Simulation summary

compound  symmetry  case  theory  remark  result
Ru5Co2Ni5  C2/m, monoclinic  -  PBEsol  -  mean density of states in a window of roughly ±0.4 eV centred on E_F 1.345 states/eV per atom; spin polarization near E_F -0.65 %; largest on-site spin moment 0.828 μB
Si2CGe  Cmm2  +1% uniaxial strain along [001]  r2SCAN  -  mean density of states in a window of roughly ±0.4 eV centred on E_F 0.044 states/eV per atom; strain energy per atom 0.833 meV/atom; uniaxial stress σ (positive in tension) 1.839 GPa
ordered Hf0.5Zr0.5N  C2/m, monoclinic  -1% biaxial strain parallel to (001)  r2SCAN  -  mean density of states in a window of roughly ±0.4 eV centred on E_F 0.299 states/eV per atom; strain energy per atom 3.988 meV/atom; avg. in-plane stress (+ = tension) -5.272 GPa
LaRu4Sb12  Im-3, cubic  -  PBEsol  -  mean density of states in a window of roughly ±0.4 eV centred on E_F 0.506 states/eV per atom
MoCrSb4  Cm, monoclinic  -1.2% biaxial strain parallel to (001)  HSE06  -  mean density of states in a window of roughly ±0.4 eV centred on E_F 0.289 states/eV per atom; largest on-site spin moment 3.428 μB
Ni5Si  Pmmn, orthorhombic  spin-paired calculation  AM05  -  mean density of states in a window of roughly ±0.4 eV centred on E_F 1.259 states/eV per atom
TiCu3Al8  C222, orthorhombic  external pressure of 6 GPa  PBEsol  -  mean density of states in a window of roughly ±0.4 eV centred on E_F 0.397 states/eV per atom
Zr2PtSiGe  I4/m  on the lattice of Ti2PtSiGe  N12  -  mean density of states in a window of roughly ±0.4 eV centred on E_F 0.419 states/eV per atom
MgTi2O4  Fd-3m, cubic  +1.2% uniaxial strain parallel to [111]  r2SCAN  -  mean density of states in a window of roughly ±0.4 eV centred on E_F 0.593 states/eV per atom; strain energy per atom 0.814 meV/atom; uniaxial stress σ (positive in tension) 2.237 GPa
HfFe2Pd9  P4/mmm, tetragonal  -  AM05  -  mean density of states in a window of roughly ±0.4 eV centred on E_F 0.899 states/eV per atom; spin polarization near E_F -38.94 %; largest on-site spin moment 3.312 μB
Ag2NiAu9  C2/m  -  mBEEF  -  mean density of states in a window of roughly ±0.4 eV centred on E_F 0.411 states/eV per atom
Ta3Ge  I-4, tetragonal  -  r2SCAN  -  mean density of states in a window of roughly ±0.4 eV centred on E_F 0.598 states/eV per atom; Voigt–Reuss–Hill shear modulus 79.22 GPa; Hill Young's modulus E_H 211.2 GPa; single-crystal elastic constant C11 296.9 GPa; single-crystal elastic constant C12 190.3 GPa; single-crystal elastic constant C13 138.4 GPa
Nb2AlW12  I4/m, tetragonal  shear strain of +4.5% between the [110] and [001] directions  r2SCAN  -  mean density of states in a window of roughly ±0.4 eV centred on E_F 0.542 states/eV per atom; strain energy per atom 11.79 meV/atom; shearing stress (τ) 5.259 GPa
Au8AgSn2  C2/m, monoclinic  [100] axis strained by -1.5%, remaining dimensions unchanged  PBEsol  -  mean density of states in a window of roughly ±0.4 eV centred on E_F 0.289 states/eV per atom; strain energy per atom 2.126 meV/atom; uniaxial stress σ (positive in tension) -2.424 GPa
Zr4NiPd3Bi4  Fmm2, orthorhombic  -  optB88-vdW  -  mean density of states in a window of roughly ±0.4 eV centred on E_F 0.765 states/eV per atom
La4Ni8AgHgSb6  I-42m  -  PBEsol  -  mean density of states in a window of roughly ±0.4 eV centred on E_F 0.572 states/eV per atom
Ti4RuFe3  I4/mmm  at 2 GPa  PBEsol  doubtful: the average over energy may be far from the value at the Fermi level itself, and can even change the other way  mean density of states in a window of roughly ±0.4 eV centred on E_F 0.462 states/eV per atom
NbV3Co4Si4  Pm, monoclinic  -  WC  -  mean density of states in a window of roughly ±0.4 eV centred on E_F 0.706 states/eV per atom
LiMnIrO6  P-31c, trigonal  -  PBEsol  doubtful: the average over energy may be far from the value at the Fermi level itself, and can even change the other way  mean density of states in a window of roughly ±0.4 eV centred on E_F 0.522 states/eV per atom
ordered WSe1.6Te0.4  P3m1, trigonal  cell parameters taken from Pt5Se8Te2  rMS-RPBEl  -  mean density of states in a window of roughly ±0.4 eV centred on E_F 0.794 states/eV per atom
IrRhZnAl  P42/mmc, tetragonal  -  AM05  doubtful  mean density of states in a window of roughly ±0.4 eV centred on E_F 0.351 states/eV per atom
WTiO4  I41md, tetragonal  -  revTPSS  -  mean density of states in a window of roughly ±0.4 eV centred on E_F 0.519 states/eV per atom
CaAg2Se4  I41/a, tetragonal  external pressure of 1 GPa  PBEsol  -  mean density of states in a window of roughly ±0.4 eV centred on E_F 0.311 states/eV per atom
Pt3PdSe8  R-3m, rhombohedral  -  r²SCAN+D3(BJ)  -  mean density of states in a window of roughly ±0.4 eV centred on E_F 0.133 states/eV per atom